DFT results

| formula | case | theory | remark | result |
|---|---|---|---|---|
| binding of HO2⁻ to [Co(H2O2)(O2)(H2O)4]⁺ in water to form [Co(HO2)(H2O2)(O2)(H2O)3] and H2O | ligand, in any protonation state: peroxide | ωB97M-V/C-PCM//B3LYP-D4 with no outer waters | the same calculation in ωB97M-V/SMD missed its lab check; a ligand is largely a radical, so the oxidation state is only formal | log10 of the complex formation constant at 25 °C 17.3 |
| aqueous equilibrium [HfF4(H2O)2] + F⁻ ⇌ [HfF5(H2O)2]⁻ | - | ωB97M-V/C-PCM//B3LYP-D4 with no outer waters | the same calculation in ωB97M-V/SMD missed its lab check | log10 of the complex formation constant at 25 °C 17.9 |
| [Ag(H2O)5]⁺(aq) + S2O3²⁻(aq) ⇌ [Ag(S2O3)(H2O)]⁻(aq) + 4 H2O | ligand, in any protonation state: thiosulfate | DLPNO-CCSD(T)/CBS//B3LYP-D4 plus ωB97M-V/SMD solvation with no outer waters | the same calculation in ωB97M-V/SMD missed its lab check; the method's mean absolute error on like measurements is 9.5 log units; a structure keeps a stray imaginary mode | log10 of the complex formation constant at 25 °C 20.4 |
| displacement of 2 H2O from [Co(H2O)6]²⁺(aq) by C5H8NO2⁻(aq) to form [Co(C5H8NO2)(H2O)4]⁺(aq) | ligand, in any protonation state: L-prolinate | PBE0-D3(BJ)/SMD//B3LYP-D4 with 12 explicit outer waters | the same calculation in ωB97M-V/SMD missed its lab check; the method's mean absolute error on like measurements is 2.2 log units | log10 of the complex formation constant at 25 °C 9.7 |
| ligand-exchange equilibrium [Fe(H2O)6]³⁺ + C3H6NO3⁻ ⇄ [Fe(C3H6NO3)(H2O)4]²⁺ + 2 H2O in aqueous medium | ligand, in any protonation state: L-serinate | ωB97M-V/SMD//B3LYP-D4 with no outer waters | this method missed its lab check; the method's mean absolute error on like measurements is 8.1 log units | log10 of the complex formation constant at 25 °C 25.0; standard Gibbs free energy of reaction at 25 °C -142.8 kJ mol⁻¹ |
| ligand substitution [Co(H2O)6]²⁺ + H3SiO4⁻ ⇄ [Co(H3SiO4)(H2O)5]⁺ + H2O in aqueous medium | ligand, in any protonation state: silicate | ωB97M-V/SMD//B3LYP-D4 with no outer waters | this method missed its lab check; the method's mean absolute error on like measurements is 8.1 log units | log10 of the complex formation constant at 25 °C 9.4; standard Gibbs free energy of reaction at 25 °C -53.6 kJ mol⁻¹ |
| aqueous equilibrium [Fe(H2O)6]³⁺ + C2H4O7P2⁴⁻ ⇌ [Fe(C2H5O7P2)(OH)(H2O)3]⁻ + 2 H2O | ligand, in any protonation state: 1-hydroxyethane-1,1-diphosphonate | LC-ωPBE-D3(BJ)/SMD//B3LYP-D4 with no outer waters | the same calculation in ωB97M-V/SMD missed its lab check; the method's mean absolute error on like measurements is 8.8 log units | log10 of the complex formation constant at 25 °C 56.5 |
| the aqueous equilibrium [In(H2O)6]³⁺ + C6H4N3⁻ ⇌ [In(C6H4N3)(H2O)6]²⁺ | ligand, in any protonation state: benzotriazole | ωB97M-V/C-PCM//B3LYP-D4 with no outer waters | the same calculation in ωB97M-V/SMD missed its lab check | log10 of the complex formation constant at 25 °C 17.0 |
| aqueous equilibrium [Au(S2O3)(H2O)]⁻ + S2O3²⁻ ⇌ [Au(S2O3)2]³⁻ + H2O | ligand, in any protonation state: thiosulfate | LC-ωPBE-D3(BJ)/SMD//B3LYP-D4 with no outer waters | the same calculation in ωB97M-V/SMD missed its lab check; the method's mean absolute error on like measurements is 8.8 log units | log10 of the complex formation constant at 25 °C 18.5 |
| the aqueous equilibrium [Sr(H2O)9]²⁺ + C5H7O2⁻ ⇌ [Sr(C5H7O2)(H2O)6]⁺ + 3 H2O | ligand, in any protonation state: acetylacetonate | PBE0-D3(BJ)/SMD//B3LYP-D4 with no outer waters | the same calculation in ωB97M-V/SMD missed its lab check; the method's mean absolute error on like measurements is 8.8 log units | log10 of the complex formation constant at 25 °C 8.4 |
| reaction [Fe(H2O)6]³⁺ + SO3²⁻ ⇌ [Fe(SO3)(H2O)5]⁺ + H2O in aqueous solution | ligand, in any protonation state: sulfite | ωB97M-V/SMD//B3LYP-D4 with no outer waters | this method missed its lab check; the method's mean absolute error on like measurements is 8.1 log units | log10 of the complex formation constant at 25 °C 28.9; standard Gibbs free energy of reaction at 25 °C -165.0 kJ mol⁻¹ |
| aqueous-phase complex formation equilibrium [Fe(H2O)6]³⁺ + H2PO2⁻ ⇄ [Fe(H2PO2)(H2O)5]²⁺ + H2O | ligand, in any protonation state: hypophosphite | PBE0-D3(BJ)/SMD//B3LYP-D4 with no outer waters | the same calculation in ωB97M-V/SMD missed its lab check; the method's mean absolute error on like measurements is 8.8 log units | log10 of the complex formation constant at 25 °C 14.6 |
| reaction [Ru(H2O)6]³⁺ + CO3²⁻ ⇌ [Ru(HCO3)(OH)(H2O)4]⁺ + H2O in aqueous solution | ligand, in any protonation state: carbonate | r²SCAN-D4/SMD//B3LYP-D4 with no outer waters | the same calculation in ωB97M-V/SMD missed its lab check; the method's mean absolute error on like measurements is 8.8 log units | log10 of the complex formation constant at 25 °C 38.0 |
| the aqueous equilibrium [Hg(NH3)3(H2O)2]²⁺ + NH3 ⇌ [Hg(NH3)4]²⁺ + 2 H2O | - | DLPNO-CCSD(T)/CBS//B3LYP-D4 plus ωB97M-V/SMD solvation with no outer waters | the same calculation in ωB97M-V/SMD missed its lab check; the method's mean absolute error on like measurements is 9.5 log units | log10 of the complex formation constant at 25 °C 5.2 |
| C5H8NO2⁻ binding to [Cu(H2O)4]⁺ in water to give [Cu(C5H8NO2)(H2O)] with release of 3 H2O | ligand, in any protonation state: L-prolinate | LC-ωPBE-D3(BJ)/SMD//B3LYP-D4 with no outer waters | the same calculation in ωB97M-V/SMD missed its lab check; the method's mean absolute error on like measurements is 8.8 log units | log10 of the complex formation constant at 25 °C 13.2 |
| aqueous equilibrium [Fe(CN)3(H2O)3]⁻ + CN⁻ ⇌ [Fe(CN)4(H2O)2]²⁻ + H2O | ligand, in any protonation state: cyanide | LC-ωPBE-D3(BJ)/SMD//B3LYP-D4 with no outer waters | the same calculation in ωB97M-V/SMD missed its lab check; the method's mean absolute error on like measurements is 8.8 log units; a species may have a lower form | log10 of the complex formation constant at 25 °C 12.3 |
| equilibrium [MoF6(H2O)](aq) + F⁻(aq) ⇌ [MoF7]⁻(aq) + H2O | - | PBE0-D3(BJ)/SMD//B3LYP-D4 with 12 explicit outer waters | the same calculation in ωB97M-V/SMD missed its lab check; the method's mean absolute error on like measurements is 2.2 log units | log10 of the complex formation constant at 25 °C 3.6 |
| aqueous equilibrium [SbCl3(H2O)] + Cl⁻ ⇌ [SbCl4(H2O)]⁻ | - | r²SCAN-D4/SMD//B3LYP-D4 with 12 explicit outer waters | the same calculation in ωB97M-V/SMD missed its lab check; the method's mean absolute error on like measurements is 1.9 log units | log10 of the complex formation constant at 25 °C 0.1 |
| the aqueous equilibrium [Cu(H2O)4]⁺ + C2H3N3 ⇌ [Cu(C2H3N3)(H2O)2]⁺ + 2 H2O | ligand, in any protonation state: 1,2,4-triazole | r²SCAN-D4/SMD//B3LYP-D4 with 12 explicit outer waters | the same calculation in ωB97M-V/SMD missed its lab check; the method's mean absolute error on like measurements is 1.9 log units; a structure keeps a stray imaginary mode | log10 of the complex formation constant at 25 °C 5.4 |
| aqueous equilibrium [Sc(H2O)7]³⁺ + NH3 ⇌ [Sc(NH3)(H2O)7]³⁺ | - | ωB97M-V/C-PCM//B3LYP-D4 with no outer waters | the same calculation in ωB97M-V/SMD missed its lab check | log10 of the complex formation constant at 25 °C 5.8 |
| ligand substitution reaction [Co(H2O)6]³⁺ + C3H4N2 → [Co(C3H4N2)(H2O)5]³⁺ + H2O in water | ligand, in any protonation state: imidazole | LC-ωPBE-D3(BJ)/SMD//B3LYP-D4 with no outer waters | the same calculation in ωB97M-V/SMD missed its lab check; the method's mean absolute error on like measurements is 8.8 log units; a ligand is largely a radical, so the oxidation state is only formal; a species may have a lower form | log10 of the complex formation constant at 25 °C 14.6 |
| aqueous-phase complex formation equilibrium [Ru(H2O)6]³⁺ + CH3S⁻ ⇄ [Ru(CH3S)(H2O)5]²⁺ + H2O | ligand, in any protonation state: methanethiolate | r²SCAN-D4/SMD//B3LYP-D4 with 12 explicit outer waters | the same calculation in ωB97M-V/SMD missed its lab check; the method's mean absolute error on like measurements is 1.9 log units; a structure keeps a stray imaginary mode | log10 of the complex formation constant at 25 °C 18.2 |
| the aqueous equilibrium [MoF5(H2O)]⁻ + F⁻ ⇌ [MoF6]²⁻ + H2O | - | ωB97M-V/SMD//B3LYP-D4 with no outer waters | this method missed its lab check; the method's mean absolute error on like measurements is 8.1 log units | log10 of the complex formation constant at 25 °C 14.5; standard Gibbs free energy of reaction at 25 °C -82.8 kJ mol⁻¹ |
| reaction [Al(H2O)6]³⁺ + C4H4O4²⁻ ⇌ [Al(C4H4O4)(H2O)5]⁺ + H2O in aqueous solution | ligand, in any protonation state: succinate | PBE0-D3(BJ)/SMD//B3LYP-D4 with no outer waters | the same calculation in ωB97M-V/SMD missed its lab check; the method's mean absolute error on like measurements is 8.8 log units | log10 of the complex formation constant at 25 °C 22.5 |
| reaction [In(H2O)6]³⁺ + H2P2O7²⁻ ⇌ [In(H2P2O7)(H2O)5]⁺ + H2O in aqueous solution | ligand, in any protonation state: pyrophosphate | PBE0-D3(BJ)/SMD//B3LYP-D4 with 12 explicit outer waters | the same calculation in ωB97M-V/SMD missed its lab check; the method's mean absolute error on like measurements is 2.2 log units | log10 of the complex formation constant at 25 °C 5.6 |
| ligand substitution reaction [Ru(H2O)6]³⁺ + NH2OH → [Ru(NH2OH)(H2O)5]³⁺ + H2O in water | ligand, in any protonation state: hydroxylamine | PBE0-D3(BJ)/SMD//B3LYP-D4 with 12 explicit outer waters | the same calculation in ωB97M-V/SMD missed its lab check; the method's mean absolute error on like measurements is 2.2 log units | log10 of the complex formation constant at 25 °C 8.6 |
| aqueous complexation of [Ru(H2O)6]³⁺ with the dianion C7H3NO4²⁻ yielding [Ru(C7H3NO4)(H2O)3]⁺ plus 3 H2O | ligand, in any protonation state: dipicolinate | ωB97M-V/SMD//B3LYP-D4 with no outer waters | this method missed its lab check; the method's mean absolute error on like measurements is 8.1 log units | log10 of the complex formation constant at 25 °C 35.7; standard Gibbs free energy of reaction at 25 °C -204.1 kJ mol⁻¹ |
| the aqueous equilibrium [Ga(H2O)6]³⁺ + C2H7NO ⇌ [Ga(C2H7NO)(H2O)4]³⁺ + 2 H2O | ligand, in any protonation state: ethanolamine | ωB97M-V/C-PCM//B3LYP-D4 with no outer waters | the same calculation in ωB97M-V/SMD missed its lab check | log10 of the complex formation constant at 25 °C 12.7 |
| ligand substitution [Zn(H2O)6]²⁺ + C7H5O2⁻ ⇄ [Zn(C7H5O2)(H2O)5]⁺ + H2O in aqueous medium | ligand, in any protonation state: benzoate | PBE0-D3(BJ)/SMD//B3LYP-D4 with no outer waters | the same calculation in ωB97M-V/SMD missed its lab check; the method's mean absolute error on like measurements is 8.8 log units | log10 of the complex formation constant at 25 °C 6.6 |
| aqueous-phase ligand exchange [Co(C2O4)(H2O)4] + C2O4²⁻ → [Co(C2O4)2(H2O)2]²⁻ + 2 H2O | ligand, in any protonation state: oxalate | PBE0-D3(BJ)/SMD//B3LYP-D4 with 12 explicit outer waters | the same calculation in ωB97M-V/SMD missed its lab check; the method's mean absolute error on like measurements is 2.2 log units | log10 of the complex formation constant at 25 °C 2.1 |
| reaction of [Ni(NH3)3(H2O)3]²⁺ with NH3 in water to give [Ni(NH3)4(H2O)2]²⁺ and H2O | - | r²SCAN-D4/SMD//B3LYP-D4 with no outer waters | the same calculation in ωB97M-V/SMD missed its lab check; the method's mean absolute error on like measurements is 8.8 log units | log10 of the complex formation constant at 25 °C 3.9 |
| ligand substitution reaction [Fe(H2O)6]³⁺ + C5H5N → [Fe(C5H5N)(H2O)5]³⁺ + H2O in water | ligand, in any protonation state: pyridine | r²SCAN-D4/SMD//B3LYP-D4 with no outer waters | the same calculation in ωB97M-V/SMD missed its lab check; the method's mean absolute error on like measurements is 8.8 log units | log10 of the complex formation constant at 25 °C 3.6 |